Simulation summary

Compound  Space group  Case  Method  Remark  Result
Cu4 Hg1 Se4 Sn2 Te4 Zn1  Amm2, orthorhombic  -  PBEsol  -  density of states within about 0.4 eV of the Fermi level 0.190 states/eV per atom; energy of mixing from Cu2HgSnSe2Te2 and Cu2ZnSnSe2Te2 in the Fmm2 structure 3.225 meV/atom
Pt2Si  P31m  Sc substituting for Pt (11-fold site), 1 in 18  HISS  -  density of states within about 0.4 eV of the Fermi level 0.134 states/eV per atom
9R-BaRuO3  -  -  LDA  -  density of states within about 0.4 eV of the Fermi level 0.600 states/eV per atom
Ni10PbSiAs2  I4/mmm  -  r²SCAN  -  density of states within about 0.4 eV of the Fermi level 0.542 states/eV per atom
Y-Sc-Ag-Zn compound YScAgZn  F-43m, cubic  Zn-site Hg, site fraction 1/8  OFR2  -  density of states within about 0.4 eV of the Fermi level 0.848 states/eV per atom
lanthanum zinc tin germanide La2Zn4SnGe3  P-4m2, tetragonal  neutral Zn vacancy (site 3 of 3), supercell of 30 atoms  HSE06  -  density of states within about 0.4 eV of the Fermi level 0.219 states/eV per atom
strontium titanium chromium oxide Sr2TiCrO6  Fm-3m, cubic  neutral O vacancy, supercell of 40 atoms  HSE06  doubtful: the run may have ended in a false, metastable or unconverged electronic or spin state  density of states within about 0.4 eV of the Fermi level 0.084 states/eV per atom; spin polarisation near the Fermi level 100 %; largest spin moment on one atom 2.288 μB
Bi1 C1 La2 Mg1  P4/mmm, tetragonal  Mg-site Cd, site fraction 1/6  r2SCAN+SOC  -  density of states within about 0.4 eV of the Fermi level 0.426 states/eV per atom
Ca2PtPd3Si4  C222  -  HSE06  -  density of states within about 0.4 eV of the Fermi level 0.339 states/eV per atom
tantalum aluminum boride Ta4AlB10  P6/mmm, hexagonal  Ta-site Ti (site 1 of 2), 25% Ti doping  PBEsol  -  density of states within about 0.4 eV of the Fermi level 0.207 states/eV per atom
platinum palladium silicide PtPdSi  Pm, monoclinic  Si-site Ge (site 3 of 3), site fraction 1/12  PBEsol  -  density of states within about 0.4 eV of the Fermi level 0.219 states/eV per atom
As2 Cr3 Fe3 Ge1  P31m, trigonal  -  PBEsol  -  density of states within about 0.4 eV of the Fermi level 0.979 states/eV per atom; spin polarisation near the Fermi level 25.30 %; largest spin moment on one atom 1.933 μB
zirconium molybdenum silicide Zr3MoSi2  Pmc21, orthorhombic  neutral Zr vacancy (site 3 of 3), supercell of 24 atoms  LDA  -  density of states within about 0.4 eV of the Fermi level 0.825 states/eV per atom
Sr-La-Y-Co compound SrLaY2Co  P4/mmm, tetragonal  neutral Sr vacancy, supercell of 30 atoms  HSE06  -  density of states within about 0.4 eV of the Fermi level 0.893 states/eV per atom
nickel indium tin selenide Ni3InSnSe2  R-3m, rhombohedral  neutral Se vacancy, supercell of 28 atoms  r²SCAN  -  density of states within about 0.4 eV of the Fermi level 0.555 states/eV per atom
yttrium platinum nitride Y2PtN2  I4/mmm, tetragonal  -  HSE06  -  density of states within about 0.4 eV of the Fermi level 0.046 states/eV per atom
Ba-Sr-Ca compound BaSr4Ca4  I4/mmm, tetragonal  neutral N in an interstitial position, supercell of 27 atoms  PBEsol  -  density of states within about 0.4 eV of the Fermi level 1.245 states/eV per atom
hafnium niobium vanadium nitride HfNb2VN4  P3m1, trigonal  -  TM  -  density of states within about 0.4 eV of the Fermi level 0.318 states/eV per atom
Y-Pd-Cu-Ga compound Y2Pd3CuGa4  P-4m2, tetragonal  -  PBEsol  -  density of states within about 0.4 eV of the Fermi level 0.555 states/eV per atom
magnesium lanthanum palladium arsenide MgLa2Pd3As4  P-4m2, tetragonal  -  HSE12s  -  density of states within about 0.4 eV of the Fermi level 0.273 states/eV per atom
Am1 Cl1 O1  P4/nmm, tetragonal  Cl-site Br, site fraction 1/8  PBEsol  doubtful  density of states within about 0.4 eV of the Fermi level 1.405 states/eV per atom; spin polarisation near the Fermi level 100 %
Rh-Ni-In compound Rh5NiIn6  P2/m, monoclinic  neutral In vacancy (next to 6 In, 1 Ni and 7 Rh), supercell of 24 atoms  optB88-vdW  -  density of states within about 0.4 eV of the Fermi level 0.416 states/eV per atom
Nb-Cr-Mo compound Nb2CrMo3  R-3m, rhombohedral  -  HSE12s  -  density of states within about 0.4 eV of the Fermi level 0.664 states/eV per atom; energy of mixing from NbCr2 and NbMo2 in the Fd-3m structure -19.01 meV/atom
Au2InAl3  P-4m2  Ge substituting for In, 1 in 4  r²SCAN  -  density of states within about 0.4 eV of the Fermi level 0.268 states/eV per atom